Simulation summary

## CaBi2MnO6 (R3, rhombohedral)
r2SCAN + SOC results
magnetic anisotropy constant: 0.094 MJ/m³
magnetic anisotropy energy: 0.078 meV per magnetic atom